First-principles data

crystal	symmetry	case	theory	remark	result	experiment
intermetallic NiPt₂Co	P4/mmm, #123	-	vdW-DF2	-	electronic DOS in a window of about ±0.4 eV centered on the Fermi energy 1.318 states/eV per atom; spin polarisation in the vicinity of the Fermi level -59.13 %; highest spin moment of any atom 1.886 μB	-
BaBi₂O₂Se₃Sr	Cm, #8	-	GGA-PBEsol	-	arithmetic mean of the Voigt and Reuss shear moduli 22.18 GPa; aggregate Young's modulus Y (VRH) 56.70 GPa; highest Γ-point phonon frequency of the simulation cell 523.9 cm⁻¹; alloy formation enthalpy from the C2/m parent compounds Sr₂Bi₂O₂Se₃ and Ba₂Bi₂O₂Se₃ 3.802 meV per atom; polycrystalline Poisson's ratio ν (Hill average) 0.278; polycrystalline longitudinal elastic wave velocity vl 3.272 km s⁻¹	-
B₂BaSe₅Sr	P1, #1	-	GGA-PBEsol	-	ΔHf -0.9 eV/atom	-
ScInN2	R3m	-	LDA	doubtful: it includes the strain energy of another functional's geometry	ΔHf -1.1 eV/atom	-
intermetallic Ti₄CuGa	I422, #97	-	PET-OMat-S (machine-learned potential)	-	ΔHf -0.1 eV/atom	-
AsBi₃Ga₃In	Amm2, #38	(001)-plane biaxial strain: +1%	MACE-MPA-0+D3(BJ) (machine-learned potential)	without LO-TO splitting	highest Γ-point phonon frequency 215 cm⁻¹	-
lead magnesium tin sulfide PbMgSnS₃	Imm2, #44	-	MACE-MPA-0 (machine-learned potential)	without LO-TO splitting	highest Γ-point phonon frequency 239 cm⁻¹	-
barium strontium calcium selenide BaSr₂CaSe₄	P2/m, #10	uniaxial strain ε = -1% along [100]	PET-OMAD-S+D3(BJ) (machine-learned potential)	-	E_strained − E_unstrained 0.516 meV per atom; uniaxial stress (tension positive) -0.568 GPa	-
barium platinum arsenide BaPtAs	P-6m2, #187	-	PET-MAD-S 1.6 (machine-learned potential)	-	highest Γ-point phonon frequency of the simulation cell 205.5 cm⁻¹	-
indium monoselenide (InSe)	C2/m, #12	-	MACE-MPA-0+D3(BJ) (machine-learned potential)	-	V/N 29 Å^3/atom	-
aluminum tungsten oxide Al₂WO₆	P-31m, #162	-	HSE12+SOC	-	calculated Eg 4.3 eV	-
LiMoOsAl	F-43m	-	LDA	without LO-TO splitting	highest Γ-point phonon frequency 478 cm⁻¹	-
alpha-thallium metal	-	-	GGA-PBEsol	-	bulk modulus B0 36 GPa	bulk modulus = 35.9 GPa (300 K)
chalcopyrite copper aluminum telluride	-	-	HSE06	doubtful: it includes the strain energy of another functional's geometry	ΔHf -0.5 eV/atom	-
lead cadmium sulfide Pb₃CdS₄	C2/m, #12	-	mBJ	-	harmonic average of the effective mass of holes over crystal directions 0.357 m_0	-
CaHMgP	R-3m, #166	under biaxial strain of +2% in the (11-20) plane, other dimensions fixed	r²SCAN	without LO-TO splitting	highest Γ-point phonon frequency 1151 cm⁻¹	-
calcium magnesium selenide CaMg₂Se₃	Immm, #71	-	GGA-PBEsol	-	static dielectric constant ε0 18	-
AlSe₃TeTlZn	P1, #1	-	B3LYP	without LO-TO splitting	highest Γ-point phonon frequency 337 cm⁻¹	-
La2SbSe	P4/mmm	-	GGA-PBEsol	-	V/N 31 Å^3/atom	-
Ga₄Sb₂SeSn	I-42m, #121	-	vdW-DF-cx	-	V/N 28 Å^3/atom	-
TaNbPdNi	P4mm	-	GGA-PBEsol	-	electronic DOS in a window of about ±0.2 eV centered on the Fermi energy 0.644 states/eV per atom; average vF 3.732 10⁵ m/s; arithmetic mean of the Voigt and Reuss shear moduli 61.62 GPa; aggregate Young's modulus Y (VRH) 168.9 GPa; c11 255.1 GPa; c12 222.3 GPa	-
ordered Ga₀.₅Al₀.₅N	P4/nmm, #129	-	r²SCAN	-	V/N 9 Å^3/atom	-
francium lithium sulfide FrLi₃S₂	P-3m1, #164	(10-10)-plane biaxial strain: +2%	HSE06+BSE	-	lowest direct exciton binding energy 0.945 eV; BSE refractive index at 589 nm 2.104	-
intermetallic La₂NiZn	Amm2, #38	under biaxial strain of +3% in the (001) plane, other dimensions fixed	HSE06	without LO-TO splitting	highest Γ-point phonon frequency 161 cm⁻¹	-